rev-vdW-DF2 run on OH-terminated α-cristobalite SiO2(101) with 4.9 single Si-OH groups per nm², band of the antisymmetric C-H stretch of CH2 bonded to C and O (the higher in wavenumber of 2 such; one mode per cell) at the reacting site after the step O-HfCl3* + glycol → O-HfCl2(OCH2CH2OH)* + HCl (earlier: HfCl4 binds at O-H and loses Cl as HCl), cell covering 1.6 square nanometres (remark: the product may have lower forms) finished: average interatomic distance in the bonds that stretch = 1.102 Å